First-principles data

At the HISS level, a Si vacancy with added 3 H near the interface of HfO2/SiO2 on Si0.75Ge0.25(001) strained to Si (3.1 Å into the Si0.75Ge0.25 from interface 1, its upper (001) face against SiO2) (remark: one site in one model; shallow levels aren't counted) shows a preferred charge state in the p-type limit (Fermi level at the Si0.75Ge0.25 VBM) of 1 e and a charge state with the lowest formation energy for EF at the CBM of Si0.75Ge0.25 of -1 e.
According to r2SCAN, a vacant Si site near the interface between a pseudomorphic Si0.75Ge0.25 layer and its Si(001) substrate (Δz = 4.8 Å into Si from interface 1, site with coordination 4 (all Si)) (remark: one site in one model; shallow levels aren't counted) has a preferred charge state in the p-type limit (Fermi level at the Si0.75Ge0.25 VBM) of 0.00 e and a charge state with the lowest formation energy for EF at the CBM of Si0.75Ge0.25 of -2 e.
At the TASK level, a Ge vacancy near the interface of SiO2 on relaxed Si0.75Ge0.25(001) (7.9 angstroms inside the Si0.75Ge0.25 from interface 1, at a site with 1 Ge and 3 Si bonds) (remark: one site in one model; shallow levels aren't counted) shows a preferred charge state in the p-type limit (Fermi level at the Si0.75Ge0.25 VBM) of 0.00 e and a charge state with the lowest formation energy for EF at the CBM of Si0.75Ge0.25 of -2 e.